Formula	Symmetry	System	Method	Remark	Result
LiBO2	P2/c	-	r2SCAN+rVV10	-	bulk modulus B0 56 GPa
EuCr2Os4Si2	I4/mmm, #139	-	r²SCAN	-	V/N 15 A^3/atom
Cr2Nb4O13	C2/m	-	r2SCAN+U	the magnetic order is undecided	largest atomic magnetic moment 2.41 μ_B; E(lowest non-FM order) − E(FM) 0.0 meV per magnetic atom
LiSbO3	Fddd	-	GGA-PBE	-	density ρ 4.75 g cm⁻³; signed distance to the hull of all other phases (positive above) 66 meV per atom; E_coh 4.32 eV atom⁻¹
UNSe	Cmce	-	r²SCAN	-	V/N 18 A^3/atom
Ni2ZnB2	Cmmm, #65	-	r2SCAN+rVV10	-	density ρ 7.54 g cm⁻³; E_coh 5.00 eV atom⁻¹; DOS(EF) 0.234 per eV per atom
SrNi2P4	Fddd, #70	-	HSE	-	computed VBM–CBM gap 0.0 eV
Rb2ZnPdF6	I4/m	-	r2SCAN+rVV10	-	net magnetic moment μ 0.0 Bohr magnetons per atom
Cs4PtO4	C2/m, #12	-	r2SCAN+rVV10	-	largest atomic magnetic moment 0.65 μ_B; saturation magnetization 0.00 T; E(lowest non-FM order) − E(FM) -5 meV per magnetic atom
WOs	Pm-3m, #221	NSP calculation	r²SCAN	-	ΔHf 0.4 eV atom⁻¹
Mn2AlNbO6	R3	-	r2SCAN+U	-	net magnetic moment μ 0.0 Bohr magnetons per atom
NaCrVO4	Cmc21, #36	-	r2SCAN+U	-	density ρ 4.54 g cm⁻³